{"formula": "NbSi2", "sg": "P6222", "case": "interstitial P, most stable site, P next to 4 Si and 4 Nb", "xc": "r2SCAN meta-GGA", "minimum P-Si distance [Å]": 2.24, "minimum P-Nb distance [Å]": 2.66, "distance between the P atom and the closest Si site of the perfect lattice [Å]": 1.71}